With DFT (r2SCAN), we obtain for an In atom (neighbours O at 2.09, 2.10, 2.15, 2.23 and 2.47 Å; nearest metal Ga at 3.27 Å; 4.6 Å from the defect) at an O vacancy (charge +1; the missing O was bonded to 4 Ga; nearest metals Ga at 1.9 Å, Ga at 2.1 Å, Ga at 2.4 Å, Ga at 2.4 Å and Ga at 3.2 Å) in amorphous indium-gallium oxide (1:5 In:Ga) (remark: not checked against measurements; a learned potential made the glass; this method's Ga and In couplings were 30 to 70% too small in two measured radicals; the isotropic part lacks core polarization; this form is never the stable one in HSE06) an isotropic ¹¹⁵In HFCC of 106 MHz, a weakest principal hyperfine coupling to the indium-115 nucleus of 104 MHz, a ¹¹⁵In hyperfine coupling tensor principal component (intermediate in magnitude) of 104 MHz and a ¹¹⁵In HFCC (largest-magnitude principal component) of 111 MHz.
Calculations on an In atom (neighbours O at 2.15, 2.17, 2.17, 2.19, 2.20 and 2.26 Å; nearest metal Ga at 3.02 Å; 5.28 Å from the defect) at an O vacancy (charge +1; the missing O was bonded to 3 In; nearest metals In at 1.7 Å, In at 2.1 Å, In at 2.7 Å, In at 3.0 Å and In at 3.5 Å) in amorphous In-Ga-Zn oxide (In:Ga:Zn = 10:1:1) with DFT (r2SCAN) (remark: not checked against measurements; a learned potential made the glass; the structure isn't a minimum in HSE06; this method's Ga and In couplings were 30 to 70% too small in two measured radicals; the isotropic part lacks core polarization; this form is never the stable one in HSE06) yield an isotropic ¹¹⁵In HFCC of 36.0 MHz, a weakest principal hyperfine coupling to the indium-115 nucleus of 33.4 MHz, a ¹¹⁵In hyperfine coupling tensor principal component (intermediate in magnitude) of 33.8 MHz and a ¹¹⁵In HFCC (largest-magnitude principal component) of 40.8 MHz.